Simulation summary

## ZnTe, silicon on the zinc site, uncharged defect, silicon relaxed away from the ideal site, effectively an interstitial with an adjacent vacancy
HSE06 results
smallest eigenvalue of the on-site force-constant matrix of Si: 4.1 eV/Å²
on-site force constant of Si along the intermediate principal axis: 6.7 eV/Å²
on-site spring constant k_max of silicon in the direction of greatest stiffness: 6.7 eV/Å²